Calculated properties

formula & symmetry & theory & result \\
\hline
CaNi2As2 & P-3m1 & r2SCAN & interband part of Im ε(ω) at a photon energy of 3 eV 3.4; interband part of Im ε(ω) at a photon energy of 5 eV 5.9 \\
Ca2Pt5InAl2 & P4/mbm & r2SCAN & avg. Bader vol. (Ca) 12.3 Å3; avg. Bader vol. (Pt) 25.3 Å3; avg. Bader vol. (In) 16.6 Å3; avg. Bader vol. (Al) 5.6 Å3 \\